Computed values

Compound	System	Theory	Remark	Shortest interfacial O–Rh bond, adsorbate O to surface Rh [Å]	Length of the longest O-O bond within the adsorbed species [Å]
O3 adsorbed on Rh(111) precovered with 4.0 Cl per nm²	1.01 nm² cell	rev-vdW-DF2	an adsorbed state may be short-lived; it may split as it lands	1.96	1.43